Computed values

formula	space group	case	theory	remark	result
diamond cubic Si	Fd-3m	As on Si's site next to N on Si's site, charge 0, atom: As with 3 Si at 2.38 Å, part of the defect	PBEsol ΔSCF on r2SCAN geometries	such values missed their lab check; one k-point can split like atoms by about 0.3 eV	As 3d BE shift referenced to the arsenic-on-silicon defect with charge +1 -1.20 eV
electron-induced heterolytic cleavage SO2 → SO⁺ + O⁻ in the gas phase	-	-	B2GP-PLYP-D3(BJ)//ωB97X-D3(BJ)	not checked against measurements	0 K thermochemical limit for the reaction 14.32 eV
CH2CO adsorbed on Ir(111)	-	-	detailed balance with unit sticking on RPBE//rev-vdW-DF2	the same calculation in rev-vdW-DF2 missed its lab check on binding energies	log10 of the desorption rate constant in s⁻¹ at 200 °C 9.8; log10 of the desorption rate constant in s⁻¹ at 300 °C 11.3; log10 of the desorption rate constant in s⁻¹ at 400 °C 12.2
SiH2Cl2/W(110) adsorption system	-	-	detailed balance with unit sticking on optB88-vdW//rev-vdW-DF2	the same calculation in rev-vdW-DF2 missed its lab check on binding energies; some starts fell apart, so it may be short-lived	log10 of the desorption rate constant in s⁻¹ at 200 °C -10.0; log10 of the desorption rate constant in s⁻¹ at 300 °C -5.3; log10 of the desorption rate constant in s⁻¹ at 400 °C -2.1
gaseous CuCl(NH2)⁻	-	singlet, anion of: amidochlorocopper	ωB97X-D3(BJ)	-	zero-point energy 0.676 eV; lowest harmonic wavenumber ν̃_min 135 1/cm; ω_max (harmonic) 3557 1/cm
polar orthorhombic (Pca21) Hf0.5Zr0.5O2 with Mg on 3.12% of the cation sites and compensating vacancies on 1.56% of the O sites	-	(111) film, +3% biaxial strain, Zr16Hf15MgO63 SQS cell, homogeneous polarization switching via Pbcm with O crossing the cation planes	HSE06 on r2SCAN+rVV10 geometries	-	calculated VBM–CBM gap (at the transition state) 5.0 eV
amorphous InGaZnO4	-	In atom (bonded to 5 O; 2.56 Å from the defect) at interstitial H (charge +1; as a hydroxyl; nearest metals Ga at 2.6 Å, In at 2.6 Å, Zn at 2.6 Å, Zn at 2.9 Å and Ga at 3.2 Å)	HSE06 on r2SCAN geometries	such values missed their lab check, which had only other elements; a learned potential made the glass; includes a lasting rearrangement of the glass	¹¹⁵In nuclear quadrupole coupling constant (C_Q) 204 MHz
the gas-phase dissociative electron attachment e⁻ + MoO2F → MoO2 + F⁻	-	-	ωB97M-V//ωB97X-D3(BJ)	not checked against measurements	0 K thermochemical limit for the reaction 2.52 eV
gas-phase dissociative electron attachment e⁻ + RuCpH → RuH⁻ + Cp	-	-	CCSD(T)//ωB97X-D3(BJ)	not checked against measurements; some of this molecule's thresholds have a large triples correction	0 K thermochemical limit for the reaction 3.34 eV
CsCl-type RuSi(110) under a thin melt-quenched SiO2 layer	-	layer of 37 atoms per nm², mean of 2 samples, 96 Å² surface cell	DFT (r2SCAN)	not checked against measurements; a learned potential made the layer; a wider cell would probably scatter more	share of surface-reflected electrons that conserve k∥ 0.82; electron interband reflection coefficient 0.22
gas-phase reaction of RhCl(CO)2 with Si2H6 giving the oxidative-addition product Rh(SiH3)2Cl(CO)2	-	-	PBE0-D3(BJ)//ωB97X-D3(BJ)	the same calculation in ωB97M-V missed its lab check on transition metals' reaction enthalpies	ΔH_rxn at 298 K -120.2 kJ mol⁻¹
porous organosilica glass (SiCOH) with Me/Si = 2/3 (simulation cell: Si27C18O45H54)	-	one He atom	r2SCAN on r2SCAN+rVV10 geometries	not checked against measurements; the glass is a bond-switching model; in some cells the top is approximate, as no saddle converged	median activation energy of permeability for 5 model cells (peak of the lowest-barrier path across the glass, gas-phase reference) 0.00 eV; median diffusion barrier over 5 cells (highest point on the lowest-barrier path through the glass, relative to the lowest-energy site) 0.00 eV
pristine (111) facet of Cu	-	ordered monolayer of the thiol C11H24OS (R-SH → RS* + ½ H2, R = 11-hydroxyundecyl), 3.64 molecules per square nanometre, with 1 in the computational cell	r2SCAN+rVV10 on rev-vdW-DF2 geometries	not checked against measurements; without the metal adatoms that real thiolates bind	grafting energy per molecule from the vapour onto the ungrafted surface (favourable when negative) -2.40 eV
free-standing (101) slab of polar orthorhombic (Pca21) ZrO2 with 8 cation layers	-	polar axis [001], (1×2) surface cell of 74 Å² with 3 × (F⁻ adsorbed on the P+ surface, F substituted for O on the P− surface)	r2SCAN+rVV10	not checked against measurements	polar displacement at the film center normalized to the bulk value (along the bulk polar direction) 137 %; in-plane polar displacement of cations relative to anions at the film centre (magnitude) 0.252 Å; cation off-centring towards the positive face, measured relative to the anions at the film centre 0.309 Å
two-atom system of uncharged Zn and Ba in free space	-	for the lowest-energy unrestricted determinant found	scalar-relativistic LDA	unlike r2SCAN's	net number of unpaired spins at a separation of 0.3 Å 2; net number of unpaired spins at a separation of 0.35 Å 2; net number of unpaired spins at a separation of 0.4 Å 2; net number of unpaired spins at a separation of 0.6 Å 2; net number of unpaired spins at a separation of 3 Å 0.00; net number of unpaired spins at a separation of 3.25 Å 0.00
Ru(0001), with a quarter layer of O in hcp hollows (2×2)	-	surface Ru atom (bonded to O and 9 Ru, and to Cl of the adsorbate; 1.1 Å below the adsorbate-free surface's top heavy atom; one of 2 alike) beside intact adsorbed BCl3, coverage 0.99 per nm²	RPBE ΔSCF on r2SCAN+rVV10 geometries	its lab check passed, but had no case like this; at best metastable, as a reacted form is lower	Ru 3d5/2 XPS peak position on a Fermi-referenced binding-energy scale calibrated with one measured line 280.10 eV; Ru 3d5/2 BE shift from the substrate signal 0.11 eV
Si3Ge (space group P-4m2) with 4.17% of the Si atoms replaced by In (1.5×10²¹ cm⁻³)	-	ordered alloy, periodic array of neutral dopants, site beside 2 Si and 2 Ge, at the undoped r2SCAN lattice, site symmetry mm2, no spin-orbit coupling	TASK on r2SCAN geometries	not checked against measurements; another form is close in energy, and other methods may prefer it	cell volume times rms matrix element of the dopant potential between valence states separated by 0.81 Å⁻¹ and lying 0.34 eV from the band edge 170 eV Å³
In-Ga-Zn oxide (amorphous, 1:3:6 metal atomic ratio)	-	O atom (neighbours Ga at 1.86 Å (which has 4 O), Zn at 2.03 Å (4 O), Zn at 2.06 Å (4 O), Zn at 2.12 Å (4 O); 2.32 Å from the defect) at interstitial H (charge 0; as H on metal; nearest metals Zn at 1.8 Å, Zn at 1.8 Å, Zn at 2.1 Å, Zn at 2.4 Å and Ga at 3.0 Å)	DFT (r2SCAN)	a learned potential made the glass; the structure isn't a minimum in HSE06; this form is never the stable one in HSE06	s-projected atomic spin population (PAW sphere) 0.004 electrons; on-site p spin magnetisation within the PAW radius 0.081 electrons
gas-phase reaction CoMe(CO)4 → Co(CO)4 + Me	-	-	a collision-limit estimate on PBE0-D3(BJ)	not checked against measurements	upper limit of log10 k∞ (k∞ in s⁻¹) at 200 °C 1.7; upper limit of log10 k∞ (k∞ in s⁻¹) at 300 °C 4.7; upper limit of log10 k∞ (k∞ in s⁻¹) at 400 °C 6.8
the gas-phase reaction Hf(N(CH3)2)4 + cyclo[NHSiH2NHSiH2] → Hf(cyclo[NSiH2NHSiH2])(N(CH3)2)3 + HN(CH3)2	-	second reactant: a molecular model of a silazane ring of two Si; surface modeled: silicon nitride	ωB97M-V//ωB97X-D3(BJ)	not checked against measurements; a structure keeps a stray imaginary mode	298 K activation enthalpy for the singlet channel measured from the separated-reactant asymptote -10.2 kJ mol⁻¹
AlN (aluminum nitride)	P63mc, No. 186	ordered alloy with P substituting for 1 of 8 N atoms, WZ structure, P3m1 Al8N7P cell, charge state q = 0, tension ∥ [0001], other σ_ij = 0	DFT (r2SCAN)	-	deformation energy ΔE at 11.9% strain in tension 140.6 meV/atom; deformation energy ΔE at 12.5% strain in tension 153.7 meV/atom
gaseous Si(OH)3(CH3)	-	-	ωB97X-D3(BJ)	-	μ 1.45 D
free-standing (001) slab of tetragonal (P42/nmc) Hf0.5Zr0.5O2 with 8 cation layers	-	Miller indices referred to a 3.6 × 3.6 × 5.2 Å cell, alternating Hf and Zr planes, clean surface	HSE06 on r2SCAN+rVV10 geometries	not checked against measurements	surface formation energy (mean of both faces) 1.3 J/m²; relative energy ΔE referenced to monoclinic P21/c bulk 384.3 meV per cation; relative energy of the parent bulk polymorph, referenced to bulk monoclinic P21/c 124.3 meV per cation; abs(E_vac(top face) − E_vac(bottom face)) 0.00 eV
HfO2 in the tetragonal P42/nmc phase with 12.5% yttrium and 12.5% tantalum substitution on the cation sublattice	-	cell and ions relaxed to zero stress, single Hf24Y4Ta4O64 SQS cell	r2SCAN+rVV10	-	Y effective coordination number 7.8; mean bond distance of Y to its bonded neighbours 2.313 Å; Hf effective coordination number 6.8; mean bond distance of Hf to its bonded neighbours 2.141 Å; Ta effective coordination number 5.0; mean bond distance of Ta to its bonded neighbours 1.956 Å
free-standing (110) slab of polar orthorhombic (Pca21) HfO2 with 8 cation layers	-	bulk P ∥ c, clean slab	r2SCAN+rVV10	not checked against measurements	vertical distance from cation layer 1 to cation layer 2, counted from the surface and averaged over the upper and lower faces 1.296 Å; vertical distance from cation layer 2 to cation layer 3, counted from the surface and averaged over the upper and lower faces 2.208 Å; vertical distance from cation layer 3 to cation layer 4, counted from the surface and averaged over the upper and lower faces 1.482 Å; vertical distance from cation layer 4 to cation layer 5, counted from the surface and averaged over the upper and lower faces 2.115 Å
ligand redistribution HfF4(g) + SiH2Cl2(g) → HfHF3(g) + SiHCl2F(g)	-	-	r2SCAN-D4//ωB97X-D3(BJ)	not checked against measurements	H(TS) − ΣH(isolated starting reactants) at 298 K for step 2 of 2 on the singlet path 61.3 kJ mol⁻¹
two-atom system of uncharged Mn and Os in free space	-	lowest-energy electronic state found	scalar-relativistic r2SCAN	-	gap from the lowest to the next electron configuration found with the atoms 1.4 Å apart 0.76 eV; gap from the lowest to the next electron configuration found with the atoms 1.5 Å apart 0.75 eV; gap from the lowest to the next electron configuration found with the atoms 1.6 Å apart 0.58 eV; gap from the lowest to the next electron configuration found with the atoms 1.8 Å apart 0.13 eV; gap from the lowest to the next electron configuration found with the atoms 2 Å apart 0.02 eV
Bi-doped SnO2 (P42/mnm, 2.08% of Sn sites substituted, 5.7×10²⁰ cm⁻³)	-	neutral dopants in a periodic supercell, undoped r2SCAN lattice parameters, without SOC	DFT (r2SCAN)	not checked against measurements; its carriers are neither clearly free nor bound	calculated majority-spin in-gap impurity band centroid above the valence band edge 1.37 eV; calculated E_min − E_VBM for the majority-spin impurity band in the gap 1.15 eV; calculated majority-spin in-gap impurity band maximum above the valence band edge 1.41 eV; occupancy of the majority-spin in-gap impurity band 97 %; Bi contribution to the majority-spin impurity band in the band gap 29 %; contribution from the neighbours of Bi to the impurity band in the band gap (majority spin) 46 %
amorphous oxide of Ga and Zn in the atomic ratio 1:5	-	O atom (bonded to 1 Ga and 2 Zn; 3.09 Å from the defect) at an O vacancy (charge +2; the missing O was bonded to 1 Ga and 2 Zn; nearest metals Zn at 2.3 Å, Zn at 2.6 Å, Zn at 2.7 Å, Zn at 2.7 Å and Ga at 3.1 Å)	LAK on r2SCAN geometries	such values missed their lab check; a learned potential made the glass; includes a lasting rearrangement of the glass; the sign means little, as η is near 1	NQCC C_Q for ¹⁷O -3.45 MHz
hydroxylated (0001) surface of α-Al2O3 at a bridging OH coverage of 15.3 nm⁻²	-	loss peak (mostly the O-H stretch of OH bonded to two Al; the higher in wavenumber of 2 such) in the infrared difference spectrum (after less before, reacting groups only, field normal to the surface, 20 cm-1 line width) of the step O-H* + SiMe2(NMe2)2 → O-SiMe2(NMe2)* + HNMe2, cell area 1.4 nm²	r2SCAN+rVV10	such values missed their lab check in r2SCAN+rVV10; the product may have lower forms	harm. freq. 3868 1/cm
[LaF4(OH)(H2O)]²⁻ dianion in the aqueous phase	-	oct., spin mult. 1	ωB97M-V/SMD//B3LYP-D4 with 12 explicit outer waters	-	total IAO charge of the explicit outer hydration shell -0.55 e
amorphous oxide of In and Zn in the atomic ratio 1:3	-	In atom (bonded to 6 O; to 5 O without the defect; 2.62 Å from the defect) at interstitial H (charge -1; as a hydroxyl; nearest metals Zn at 2.2 Å, Zn at 2.3 Å, In at 2.5 Å, In at 2.6 Å and In at 2.6 Å)	DFT (r2SCAN)	not checked against measurements; a learned potential made the glass; it may ionize in a larger cell; metals trap two of the electrons, and in HSE06 such forms are almost never as stable as charge +1; includes a lasting rearrangement of the glass; without the cell's charged background, about 0.2 eV higher per unit of positive charge; with the core hole its sign may differ	initial-state In 1s core-level binding energy shift relative to the In average in the defect-free film -0.45 eV; initial-state ΔBE(In 1s) vs. the same atom without the defect -0.44 eV